First-principles data

We ran r2SCAN+rVV10 on the reaction Ru(EtCp)2 → C14H17Ru* + H* (by C-H scission, with the H going to the surface's O; Ru(EtCp)2 = bis(ethylcyclopentadienyl)ruthenium) on (110) face of tungsten with a half monolayer of atomic oxygen adsorbed in threefold hollow positions (2×1 periodicity) (1.13 nm² cell) and found that its Bader partial charge on the reacting W atom in the transition-state structure is 0.62 e, its Bader partial charge on the reacting O atom in the transition-state structure is -1.17 e, its Bader partial charge on the reacting C atom in the transition-state structure is -0.37 e and its Bader partial charge on the reacting H atom in the transition-state structure is 0.10 e. When hydridodimethylaluminium adsorbed on a full inhibitor layer of butanethiol (bound by BuSH → C4H9S* + ½ H2; 6.1 per nm²) on bare copper(111) (1.48 nm² cell) is calculated with r2SCAN+rVV10 (remark: not checked against measurements), the non-dissociative adsorption energy (negative if bound) is -0.32 eV. We ran rev-vdW-DF2//r2SCAN+rVV10 on the reaction O-H* + MoO2Cl2 → O-MoO2Cl* + HCl at a full inhibitor layer of octylphosphonic acid (bound by OctPO3H2 + OH* → PC8H18O3* + H2O; 4.1 per nm²), less one molecule per cell, on non-crystalline SiO2 with 4.1 surface OH groups per square nanometer (1.45 nm² cell) (remark: not checked against measurements; one patch of a glass that a learned potential made; the reference layer relaxed to a lower form; the slab has a lower form; the top may be a constrained point on the way into the layer) and found that its transition-state level, with the zero of energy at the separated reactants is -0.13 eV. We ran transition-state theory on rev-vdW-DF2//r2SCAN+rVV10 on HfCl4 adsorbed on a full inhibitor layer of ethanol (bound by EtOH + OH* → C2H5O* + H2O; 3.4 per nm²), less one molecule per cell, on amorphous MoO3 with 4.1 × 10¹⁴ OH/cm² (model of Mo native oxide) (1.46 nm² cell) (remark: not checked against measurements; one patch of a glass that a learned potential made; with estimated vibrations) and found that its Arrhenius activation energy Ea,des for desorption of the intact molecule, T = 250 °C is 1.34 eV, its base-10 logarithm of the rate constant for desorption of the intact molecule in s⁻¹ at 150 °C is 1.8, its base-10 logarithm of the rate constant for desorption of the intact molecule in s⁻¹ at 250 °C is 4.9 and its base-10 logarithm of the rate constant for desorption of the intact molecule in s⁻¹ at 350 °C is 6.9. We ran transition-state theory on rev-vdW-DF2//r2SCAN+rVV10 on the reaction [C2H4S2]H* + Hf(NMe2)4 → [C2H4S2]Hf(NMe2)3* + HNMe2 (Hf(NMe2)4 = tetrakis(dimethylamido)hafnium) at a full inhibitor layer of 1,2-ethanedithiol (bound by ethanedithiol + OH* → C2H5S2* + H2O; 3.3 per nm²), less one molecule per cell, on non-crystalline HfO2 with 6.7 surface OH groups per square nanometer (1.19 nm² cell, gas at 10 Pa) (remark: not checked against measurements; one patch of a glass that a learned potential made; with estimated vibrations) and found that its log10 of the site-normalized net reaction rate in s⁻¹ at 150 °C, with competing channels neglected is -2.0, its log10 of the site-normalized net reaction rate in s⁻¹ at 250 °C, with competing channels neglected is -3.1 and its log10 of the site-normalized net reaction rate in s⁻¹ at 350 °C, with competing channels neglected is -3.8. We ran transition-state theory on r2SCAN+rVV10 on the reaction [C3H4F3S]* + MoO2Cl2 → Cl* + [C3H4F3S]MoO2Cl* at a full inhibitor layer of CF3C2H4SH (bound by CF3C2H4SH → C3H4SF3* + ½ H2; 5.9 per nm²), less one molecule per cell, on bare molybdenum(110) (1.54 nm² cell, gas at 10 Pa) (remark: not checked against measurements; from a constrained structure, not a true saddle; the reference layer relaxed to a lower form; the separated products may be too high; the top may be a constrained point on the way into the layer; with estimated vibrations) and found that its log10 of the site-normalized net reaction rate in s⁻¹ at 250 °C, with competing channels neglected is -6.5, its log10 of the site-normalized net reaction rate in s⁻¹ at 400 °C, with competing channels neglected is -5.1 and its log10 of the site-normalized net reaction rate in s⁻¹ at 550 °C, with competing channels neglected is -4.2. We ran transition-state theory on optB88-vdW//r2SCAN+rVV10 on tetrakis(dimethylamido)hafnium adsorbed on a full inhibitor layer of benzenethiol (bound by PhSH → C6H5S* + ½ H2; 1.9 per nm²), less one molecule per cell, on bare ruthenium(0001) (1.57 nm² cell, gas at 10 Pa) (remark: not checked against measurements; the inhibitors move aside, over an unknown barrier; with estimated vibrations) and found that its log10(θ) at adsorption-desorption equilibrium for the intact molecule, 250 °C, reactions ignored is 0.0. When the reaction Ru(chd)(CO)3 → C9H7O3Ru* + H* (by C-H scission, on the surface's metal atoms; Ru(chd)(CO)3 = tricarbonyl(1,3-cyclohexadiene)ruthenium) at a full inhibitor layer of aniline (bound by aniline → C6H6N* + ½ H2; 4.5 per nm²), less one molecule per cell, on clean TiN (100) facet (1.78 nm² cell) is calculated with rev-vdW-DF2//r2SCAN+rVV10 (remark: not checked against measurements; other bonds change too), the energy change of reaction from isolated reactants to adsorbed products is 1.20 eV. We ran optB88-vdW//r2SCAN+rVV10 on the reaction [C6H6N]* + ZnEt2 → Et* + [C6H6N]ZnEt (ZnEt2 = diethylzinc) at a full inhibitor layer of aniline (bound by aniline + OH* → C6H6N* + H2O; 4.5 per nm²) on non-crystalline Al2O3 with 7.2 surface OH groups per square nanometer (1.11 nm² cell) (remark: not checked against measurements; one patch of a glass that a learned potential made; the slab has a lower form) and found that its energy change of reaction from isolated reactants to adsorbed products is 1.88 eV and its overall energy change of reaction from isolated reactants to isolated products is 0.67 eV. We ran transition-state theory on rev-vdW-DF2//r2SCAN+rVV10 on (1,3-cyclohexadiene)(p-cymene)ruthenium adsorbed on amorphous Ta2O5 with 4.7 OH per nm² (1.27 nm² cell, gas at 10 Pa) (remark: not checked against measurements; one patch of a glass that a learned potential made; the slab has a lower form) and found that its log10(θ) at adsorption-desorption equilibrium for the intact molecule, 250 °C, reactions ignored is -4.6. When TiCl4 adsorbed on a full inhibitor layer of acetylacetone (enol) (bound by Hacac + OH* → C5H7O2* + H2O; 2.0 per nm²), less one molecule per cell, on non-crystalline TiO2 with 4.1 surface OH groups per square nanometer (1.46 nm² cell) is calculated with transition-state theory on r2SCAN+rVV10 (remark: not checked against measurements; a better pose may have been missed; one patch of a glass that a learned potential made; with estimated vibrations), the Arrhenius activation energy Ea,des for desorption of the intact molecule, T = 250 °C is 0.96 eV, the lg(A/s⁻¹) for desorption of the undissociated molecule, T = 250 °C is 17.3, the base-10 logarithm of the rate constant for desorption of the intact molecule in s⁻¹ at 150 °C is 5.8, the base-10 logarithm of the rate constant for desorption of the intact molecule in s⁻¹ at 250 °C is 8.0 and the base-10 logarithm of the rate constant for desorption of the intact molecule in s⁻¹ at 350 °C is 9.5. We ran transition-state theory on HSE06-D3(BJ)//r2SCAN+rVV10 on (cyclopentadienyl)tris(dimethylamido)hafnium adsorbed on Cl- and NH-capped β-Si3N4(0001) (6.0 and 6.0 sites/nm², respectively) (1.50 nm² cell) (remark: not checked against measurements) and found that its base-10 logarithm of the rate constant for desorption of the intact molecule in s⁻¹ at 150 °C is 11.7. We ran transition-state theory on optB88-vdW//r2SCAN+rVV10 on H2 adsorbed on Cu2O(100) with a bridging-OH density of 5.6 nm⁻² (copper native-oxide model), holding the O-MoF5* left when MoF6 reacts with O-H* and releases HF (1.43 nm² cell) (remark: not checked against measurements; the precursor's own reaction is doubtful) and found that its base-10 logarithm of the rate constant for desorption of the intact molecule in s⁻¹ at 150 °C is 12.8, its base-10 logarithm of the rate constant for desorption of the intact molecule in s⁻¹ at 250 °C is 12.7, its base-10 logarithm of the rate constant for desorption of the intact molecule in s⁻¹ at 350 °C is 12.7 and its base-10 logarithm of the rate constant for desorption of the intact molecule in s⁻¹ at 450 °C is 12.7. We ran optB88-vdW//r2SCAN+rVV10 on H2 adsorbed on a full inhibitor layer of butanethiol (bound by BuSH → C4H9S* + H*; 5.1 per nm²) on bare C54-TiSi2(001) slab (1.57 nm² cell) (remark: r2SCAN+rVV10 missed its lab check on layers' densities and losses; the slab has a lower form) and found that its non-dissociative adsorption energy (negative if bound) is -0.06 eV. We ran r2SCAN+rVV10 on the reaction O-[C3H9Si]* + HfCl4 → O-HfCl3* + [C3H9Si]Cl at a full inhibitor layer of (dimethylamino)trimethylsilane (bound by SiMe3(NMe2) + H* → SiC3H9* + C2H7N; 3.3 per nm²), less one molecule per cell, on Si0.5Ge0.5(100) with OH on each dimer's Si and H on its Ge, on alternate sides of the row (1.22 nm² cell) (remark: one random arrangement of the alloy) and found that its Si–Cl distance of the forming or breaking bond in the activated complex is 2.64 Å, its Hf–O distance of the forming or breaking bond in the activated complex is 2.15 Å, its Si–O distance of the forming or breaking bond in the activated complex is 2.22 Å and its Hf–Cl distance of the forming or breaking bond in the activated complex is 2.45 Å. When the reaction MoO2(acac)2 → MoO2(acac)* + acac* (MoO2(acac)2 = bis(acetylacetonato)dioxomolybdenum) on amorphous WO3 with 4.1 OH per nm² (a model of tungsten's native oxide) (1.46 nm² cell, gas at 10 Pa) is calculated with transition-state theory on HSE06-D3(BJ)//r2SCAN+rVV10 (remark: r2SCAN+rVV10 missed its lab check on sticking probabilities; a higher saddle may lie on the way; an approximate top, which may be no true saddle; one patch of a glass that a learned potential made; the product can fall back, so it assumes a further step that takes 1 s; with estimated vibrations), the log10 of the site-normalized net reaction rate in s⁻¹ at 150 °C, with competing channels neglected is 1.7, the log10 of the site-normalized net reaction rate in s⁻¹ at 250 °C, with competing channels neglected is -1.0, the log10 of the site-normalized net reaction rate in s⁻¹ at 350 °C, with competing channels neglected is -3.7 and the log10 of the site-normalized net reaction rate in s⁻¹ at 450 °C, with competing channels neglected is -5.6.